crystal & space group & functional & result \\
\hline
cubic PaB₃H₁₂ & Fm3̄c, no. 226 & r²SCAN & N_V (300 K) 1.6e+21 per cm³; ΔE to next VB (same spin) 0.00 eV \\
bobjonesite (VO(SO₄)·3H₂O) & - & r2SCAN+U+rVV10 & N_V (300 K) 1.2e+21 per cm³; ΔE to next VB (same spin) 0.00 eV; energy spacing ΔE between the α- and β-spin valence-band tops 1.59 eV \\
triclinic FeS₂O₈ & P1, no. 1 & r2SCAN+U & N_V (300 K) 3.6e+20 per cm³; ΔE to next VB (same spin) 0.01 eV; energy spacing ΔE between the α- and β-spin valence-band tops 0.21 eV \\
monoclinic CrInScCl₆ & C2, no. 5 & r2SCAN+U+rVV10 & N_V (300 K) 3.9e+20 per cm³; ΔE to next VB (same spin) 0.61 eV; energy spacing ΔE between the α- and β-spin valence-band tops 0.73 eV \\